Calculated properties

* a-SiO2 slab with a surface OH concentration of 4.1 per nm², reaction O-H* + O-BF2* → (O)2BF* + HF (later ligand exchange; following O-H* + BF3 → O-BF2* + HF; the grafted B is bonded to one O and one OH of the surface), 1.45 nm² cell: r²SCAN+rVV10 (remark: this method missed its lab check on barriers; one patch of a glass that a learned potential made) E_a 0.98 eV, activation barrier for the reverse reaction, starting from the adsorbed products 0.59 eV